Simulation summary

HSE06 gives an oxygen substitutional on phosphorus complexed with an interstitial hydrogen atom (O$_{\mathrm{P}}$–H$_{\mathrm{i}}$) in InP (remark: O_P–H_i(0) has rearranged away from the named sites; shallow levels aren't counted) a minimum stable charge of 0 e. r²SCAN with HSE06 band edges gives antisite gallium on the germanium sublattice (GaGe) in SrGa$_2$Ge$_2$O$_8$ (space group P2$_1$/c) (site 4e at 0.06 0.08 0.74, in the growth that favours it most) a formation energy with the Fermi level at midgap of 1.25 eV. r²SCAN+rVV10 with HSE06 band edges gives a phosphorus substitutional on sulfur (PS) in ZrS$_3$ (space group P2$_1$/m) (site 2e at 0.03 0.25 0.83, in the growth that favours it most) a defect formation energy at the valence band maximum (q = +3) of -0.16 eV, a defect formation energy at the valence band maximum (q = +2) of 0.04 eV, a defect formation energy at the valence band maximum (q = +1) of 0.52 eV, a defect formation energy at the valence band maximum (q = 0) of 1.52 eV and a defect formation energy at the valence band maximum (q = -1) of 2.79 eV. r²SCAN with HSE06 band edges predicts that a silicon substitutional on boron (SiB) in CaB$_4$S$_7$ (space group Pmn2$_1$) (site 4b at 0.12 0.67 0.37, in the growth that favours it most) has a defect formation energy at the valence band maximum (q = +1) of -0.34 eV and a defect formation energy at the valence band maximum (q = -1) of 5.10 eV. r²SCAN gives a (111)-oriented VCo$_3$ surface (space group Pm$\bar{3}$m) (VCo$_3$-terminated, with VCo$_3$ beneath) a local magnetic moment of the topmost Co atoms of 1.61 μ_B and a local magnetic moment of the topmost V atoms of 1.70 μ_B. r²SCAN predicts that a (100)-oriented NaCl-type InAs surface (InAs-terminated, with InAs beneath) has an average surface stress (f$_{xx}$ + f$_{yy}$)/2 (positive in tension) of 1.0 N/m. r²SCAN+rVV10 gives a (0001)-oriented CrTa$_2$Se$_2$S$_4$ surface (space group R3m) (S-terminated, with Ta, S and S beneath) a vacuum work function of 5.98 eV. r²SCAN predicts that a titanium substitutional on hafnium complexed with an interstitial hydrogen atom (Ti$_{\mathrm{Hf}}$–H$_{\mathrm{i}}$) in o-HfO$_2$ (space group Pca2$_1$) (remark: some electrons of Ti_Hf–H_i(-6) may be the host's own; Ti_Hf–H_i(-6) may not be converged) has a (−6/−3) transition level above the valence band of 5.02 eV. r²SCAN predicts that La on Al's site next to Y on Al's site in alpha-Al2O3 (space group R-3c) has a binding energy E$_b$ ((La$_{\mathrm{Al}}$–Y$_{\mathrm{Al}}$)$^{+2}$ formed from La$_{\mathrm{Al}}^{+1}$ + Y$_{\mathrm{Al}}^{+1}$, positive means attraction) of 0.28 eV, a binding energy E$_b$ ((La$_{\mathrm{Al}}$–Y$_{\mathrm{Al}}$)$^{+1}$ formed from La$_{\mathrm{Al}}^{+1}$ + Y$_{\mathrm{Al}}^{0}$, positive means attraction) of 0.34 eV and a binding energy E$_b$ ((La$_{\mathrm{Al}}$–Y$_{\mathrm{Al}}$)$^{0}$ formed from La$_{\mathrm{Al}}^{0}$ + Y$_{\mathrm{Al}}^{0}$, positive means attraction) of 0.19 eV. HSE06 predicts that a (001)-oriented Tl$_4$Ta$_2$S$_{11}$ surface (space group P$\bar{1}$) (Tl-terminated, with S beneath, from the bulk band edges) has an ionization potential (IP) of 5.45 eV. r²SCAN gives the (100) surface of Pd7Se2 (space group P21/c) (ending in Pd over Pd and, on the other side, ending in Pd over Se) a mean surface energy γ of 1.02 J/m^2 and an average tensile surface stress (τ$_{11}$ + τ$_{22}$)/2 of 1.3 N/m. r²SCAN with HSE06 band edges gives a cobalt substitutional on antimony (CoSb) in Ca$_2$Sb$_2$O$_7$ (space group Imma) (site 4d at 0.25 0.25 0.75) (remark: further charges may be stable) an emission linewidth at 300 K for hole capture by the -2 charge state of 0.56 eV. r²SCAN+rVV10 with HSE06 band edges gives antisite cadmium on the indium sublattice (CdIn) in CdIn$_4$P$_4$Se (space group R3m) (site 3a at 0 0 0.59, in the growth that favours it most) a formation energy with the Fermi level at midgap of 0.18 eV. r²SCAN gives the (10-11) surface of MgZr3C2 (space group P63/mmc) (ending in Zr (out of MgZrC) over C, Mg (out of MgZrC), Zr, Zr, ZrC (out of MgZrC) and C) a vacuum work function of 3.16 eV. r²SCAN gives a (101)-oriented chalcopyrite ZnGeAs$_2$ surface (terminated by a half layer of As, with Zn, As and Ge beneath) a mean surface energy γ of 0.79 J/m^2, an E$_{CBM}$ − E$_{SS}$ (lowest unoccupied surface state) of 0.21 eV and an average tensile surface stress (τ$_{11}$ + τ$_{22}$)/2 of 1.9 N/m. r²SCAN gives the (001) surface of Sc2Mo3Ge4 (space group Pnma) (ending in 2 Sc over Mo2Ge) an average surface stress (f$_{xx}$ + f$_{yy}$)/2 (positive in tension) of 1.8 N/m. r²SCAN with HSE06 band edges gives interstitial Mg in rutile SnO2 (space group P42/mnm) (remark: further charges may be stable) a (+1/+2) double donor level below the conduction band of 0.10 eV and a donor ionization energy (0/+1) of 0.02 eV. r²SCAN predicts that a (001)-oriented Ba$_{10}$Cu$_5$O$_{17}$ surface (space group P$\bar{1}$) (terminated by a half layer of Cu, with O and BaO beneath) has a surface energy γ of 0.89 J/m^2. r²SCAN+U predicts that the (105) surface of Nd4Ni3O8 (space group I4/mmm) (ending in half a plane of Nd2O over Ni) (remark: 4f moments left out) has a local magnetic moment of the topmost Ni atoms of 0.89 μ_B. r²SCAN+rVV10 predicts that AsP (space group R$\bar{3}$m) has a calculated monolayer energy gap of 2.15 eV and a calculated smallest direct gap of the isolated layer of 2.43 eV. r²SCAN with HSE06 band edges predicts that Tm on Ag's site in Ag2O3 (space group Fdd2) has a non-4f unpaired-electron count for net charge +2 of 0.00, a non-4f unpaired-electron count for net charge +1 of 1 and a non-4f unpaired-electron count for net charge 0 of 0.00. r²SCAN+rVV10 with HSE06 band edges predicts that a silicon vacancy (VSi) in Sr$_3$Si$_2$As$_4$ (space group C2/c) (remark: further charges may be stable) has a (0/+2) transition level above the valence band of 0.85 eV, a (0/+2) transition level below the conduction band of 0.65 eV, a (−2/0) transition level above the valence band of 1.14 eV and a (−2/0) transition level below the conduction band of 0.35 eV. r²SCAN predicts that a (010)-oriented Hf$_4$AlSi$_4$ surface (space group C2/m) (Hf$_4$AlSi$_4$-terminated, with Hf$_4$AlSi$_4$ beneath) has a displacement of surface hafnium atoms away from the middle of the slab of -0.12 Å, a displacement of surface aluminum atoms away from the middle of the slab of 0.27 Å and a displacement of surface silicon atoms away from the middle of the slab of 0.12 Å. r²SCAN+rVV10 predicts that a (010)-oriented C$_4$H$_{12}$CaO$_{10}$ surface (space group P$\bar{1}$) (H-terminated, with H and H beneath) has a displacement of surface hydrogen atoms away from the middle of the slab of -0.07 Å.